## In2Al2P3As (R3m), -3.6% biaxial strain in the (0001) plane, other dimensions held
PBE results
harmonic average of the effective mass of holes over crystal directions: 0.247 m_0
E_strain: 34.99 meV per atom
direction-averaged in-plane stress σip (positive for tension): -6.910 GPa

## O2 Sn1 (No. 154)
PBEsol results
remark: doubtful
harmonic average of the effective mass of holes over crystal directions: 3.905 m_0

## Al3 As2 Sb1 (No. 156), -3% biaxial strain in the (0001) plane
LDA results
harmonic average of the effective mass of holes over crystal directions: 0.245 m_0
E_strain: 21.21 meV per atom
direction-averaged in-plane stress σip (positive for tension): -4.878 GPa

## CsInP2S6 (Imm2)
mBJ results
harmonic average of the effective mass of holes over crystal directions: 0.950 m_0

## C2 Ca1 Ga1 Sc1 (No. 115)
PBEsol results
harmonic average of the effective mass of holes over crystal directions: 0.702 m_0

## Nb1 O10 Ta3 (No. 8), +0.75% biaxial strain in the (100) plane
RPBE results
remark: doubtful
harmonic average of the effective mass of holes over crystal directions: 2.090 m_0

## Mo1 S4 Se4 W3 (No. 6), +1.5% uniaxial strain along [010]
PBE results
harmonic average of the effective mass of holes over crystal directions: 0.749 m_0

## h-BN (No. 194), +2.4% biaxial strain in the (0001) plane, other dimensions held
r2SCAN results
remark: doubtful
harmonic average of the effective mass of holes over crystal directions: 1.013 m_0

## α-AlF3
r2SCAN results
remark: doubtful: two programs disagree under PBEsol
harmonic average of the effective mass of holes over crystal directions: 5.126 m_0

## CuNbO3 (R-3c)
LDA (VWN) results
remark: doubtful
harmonic average of the effective mass of holes over crystal directions: 2.010 m_0

## Al3 N6 Sc2 Y1 (No. 12), +2% biaxial strain in the (001) plane, other dimensions held
PBEsol results
harmonic average of the effective mass of holes over crystal directions: 0.461 m_0
E_strain: 12.92 meV per atom
direction-averaged in-plane stress σip (positive for tension): 9.627 GPa

## Pt1 S6 Ti1 Zr1, two-dimensional structure, +3% biaxial strain in its plane
PBE results
harmonic average of the effective mass of holes over crystal directions: 0.491 m_0
E_strain: 13.70 meV per atom
mean in-plane 2D stress (positive = tensile): 2.056 N/m